Calculated properties

Compound	Space group	System	Method	Result
SnIrO4	Cmmm	-	DFT-r2SCAN	shear modulus 91 GPa; Young's modulus E 242 GPa
Nd2ZnSb4	P-4m2, tetragonal	(113) face	r2SCAN+rVV10	WF 4.4 eV
Sr15CdIn16O40	P1	-	r2SCANh	computed Eg (with SOC) 2.09 eV; crystal density 5.84 g/cm3; energy relative to the most stable decomposition products 58 meV/atom
HfPt4Zn3	Pmma, orthorhombic	(100) face, slab: large	DFT-r2SCAN	E_ads of OH (r2SCAN) -1.41 eV
scheelite-type SrMoO4	-	-	derived from HSE06, and from the study of self-trapping (r2SCAN, with the carrier's self-interaction removed), with any spin-orbit correction	computed energy gap, corrected for any spin-orbit coupling, minus the depth of the self-trapped electron state below the CBM 3.64 eV
anti-CdI2-type Ti2O	-	-	r2SCAN+rVV10	bulk modulus B0 202 GPa
Cd5SeS4	Cmc21, orthorhombic	(010) face	HSE06, as a correction to r2SCAN+rVV10	ionization energy of the lowest-energy surface (HSE06) 6.51 eV; electron affinity (EA) from the HSE06 hybrid functional 4.47 eV
Mn4Ni15Ga	P4/mmm	interstitial F	DFT-r2SCAN	binding energy of a single interstitial F atom -0.53 eV; partial atomic volume of a single added F atom 15.4 Å³; F-induced change in net cell magnetic moment (one atom added) 1.06 Bohr magnetons
HfNb2Mo	Immm, orthorhombic	-	DFT-r2SCAN	magnetic moment 0.0 μB/atom
IrZnIn	Pmmm, orthorhombic	(001) face	DFT-r2SCAN	WF 4.2 eV
Sc2GeTe4	R-3m, rhombohedral	-	DFT-HSE06	computed energy band gap 1.2 eV
CaMg4Sn2	R-3m, rhombohedral	-	DFT-r2SCAN	bulk modulus B0 40 GPa